orthorhombic Ti3CoSi2(100) surface (Pnnm), 12.6 Å thick film by AM05 -> WF 3.70 eV
cubic TaRu2In(110) surface (Fm-3m), 4.5 Å thick film by PBEsol -> WF 4.67 eV
orthorhombic CaMg2Rh(010) surface (Pnma), 3.9 Å thick film by HISS -> WF 3.23 eV
W3MoC4 (P-6m2), (11-20) surface, 7.2 Å film by r2SCAN+SOC -> WF 4.60 eV